Computed values

| crystal | space group | functional | formation energy [eV/atom] |
|---|---|---|---|
| ZrMoN2 | Pnma | r²SCAN | -1.28 |
| aluminum antimonate (AlSbO4) | I-4 | r²SCAN | -2.03 |